First-principles data

amorphous InGaZnO4, O atom (bonded to 2 In, 1 Ga and 1 Zn; 2.90 Å from the defect) at interstitial H (charge -1; as H on metal; nearest metals Zn at 1.7 Å, In at 1.8 Å, Ga at 2.9 Å, Zn at 3.0 Å and In at 3.2 Å) by LAK on r2SCAN geometries (remark: such values missed their lab check; a learned potential made the glass; usually not the lowest form at this charge; includes a lasting rearrangement of the glass) -> ¹⁷O quadrupole coupling C_Q (eQV_zz/h) -2.47 MHz